DFT results

## O vacancy near the interface of amorphous Al2O3 on one-layer MoS2, 1.5 Å into the amorphous Al2O3 from interface 1, at a site bonded to 3 Al
TASK results
remark: one site in one model; includes a wider rearrangement of the stack; not converged with the cell's size; a charge may be bound only by the small cell; a lower structure may be missing; the same calculation in HSE06 missed its lab check
effective U for charge state +1: -2.18 eV

## F interstitial in an Ru(0001)/amorphous Al2O3/Ru(0001) stack, 8.2 Å from the electrode's outer plane at interface 1, in the amorphous Al2O3, 10.5×10¹³ per cm²
LAK results
remark: one site in one model
equilibrium defect charge state at the electrode's Fermi level: -1 e
electron transfer to the electrode from the defect (QTAIM/Bader), number of electrons: -0.31
Bader partial charge of F: -0.93 e